Task: estimate the r2SCAN result for the (100) surface of Fe5Ga [Cmmm] (3.9 Å film).
Answer: work function 4.61 eV

Q: What does HSE06 give for the (110) Nb5Cr4Fe surface [P4/mmm] (d_slab = 4.3 Å)?
A: The work function is 4.33 eV.

Q: What does PBEsol give for the (100) Pd7In surface [I4/mmm] (d_slab = 5.9 Å)?
A: The work function is 5.02 eV.

Q: What does r2SCAN give for the (10-10) Li3CeSb2 surface [P-3m1] (d_slab = 3.9 Å)?
A: The work function is 2.87 eV.

Task: estimate the r2SCAN result for the (001) MnPt2Cu6 surface [C2/m] (d_slab = 11.1 Å) (remark: not the ground state).
Answer: work function 4.87 eV

Task: estimate the r2SCAN result for the (11-20) Hf3ZrC2N2 surface [R3m] (d_slab = 8.1 Å).
Answer: work function 3.06 eV

Q: What does AM05 give for the (11-20) surface of La6Co2Ni [P-31m] (10.3 Å film)?
A: The work function is 1.79 eV.

Q: What does N12 give for a (10-11) film of YSi2 (about 8 Å thick)?
A: The work function is 3.83 eV.

Q: What does PBEsol give for the (110) Sc2AsSb surface [P4/mmm] (d_slab = 16.9 Å)?
A: The work function is 4.45 eV.

Q: What does r2SCAN give for a slab cut parallel to the (100) plane of BaRh2GeP (ca. 8 Å thick, outermost rhodium exchanged for iridium)?
A: The work function is 3.96 eV.

Task: estimate the PBEsol result for the (001) Ba2ScO4 surface [I4/mmm] (d_slab = 19.8 Å).
Answer: work function 4.29 eV

Q: What does GAM give for the (100) InAlAsSb surface [Pmmn] (d_slab = 12.5 Å)?
A: The work function is 3.87 eV.